YNiCu [Pmma], neutral Y-on-Cu antisite, 24-atom cell
functional: LDA
DOS within ~0.4 eV of E_F: 0.701 states/eV per atom

TaW3Mo4 [Immm], (010) surface, 4.5 Å film
functional: r2SCAN
DOS within ~0.2 eV of E_F: 0.938 states/eV per atom

Al1 Ga3 Mn4 Nb4 Ru4 [P-43m]
functional: MACE-MPA-0 (machine-learned potential)
polycrystalline transverse sound velocity: 3.440 km/s
θ_D from elastic constants: 468.4 K

Sr-Ni compound Sr2Ni [P-1]
functional: HSE06
calculated band gap E_g: 0.00 eV

Hg1 Se1 Te3 Zn3 [P3m1], iodine at the tellurium position (next to 1 Hg and 3 Zn), 1 of 12 replaced
functional: PET-MAD-S 1.6+D3(BJ) (machine-learned potential)
substitution energy: 0.11 eV

Se1 Te3 Zn4 [P-43m], neutral native tellurium interstitial, 32-atom simulation cell, with respect to the elemental phases
functional: r2SCAN+D3(BJ)-ATM+SOC
remark: doubtful: it includes the strain energy of another functional's geometry
defect formation enthalpy ΔH_f: 2.28 eV

CrB-type scandium monosilicide, tantalum at the scandium position, 1 of 14 replaced
functional: r2SCAN
DOS within ~0.4 eV of E_F: 0.474 states/eV per atom

Co4NiCu3 [R-3m], neutral Ni-on-Cu antisite, 32-atom cell, from the pure elements
functional: PBEsol
defect formation enthalpy ΔH_f: -0.24 eV

Ba-Rh-Ni compound Ba2RhNi2 [R-3m]
functional: PBEsol
unit-cell edge length a: 4.230 Å
unit cell dimension c: 27.57 Å
density ρ: 5.770 g/cm3
average nearest-neighbour interatomic distance: 2.571 Å
shortest nearest-neighbor distance: 2.463 Å

ZrAu6Ag [C2/m]
functional: r2SCAN
unit-cell edge length a: 9.201 Å
length of lattice vector b: 4.164 Å
unit cell dimension c: 8.438 Å

Mg-In-Sn compound Mg9In2Sn [P4/mmm], neutral nitrogen at an interstitial site, 24 atoms/cell
functional: r2SCAN
DOS within ~0.4 eV of E_F: 0.372 states/eV per atom

eta-AuSn4 [Ccce], (100) surface, 13.1 Å film
functional: HSE06
WF: 4.30 eV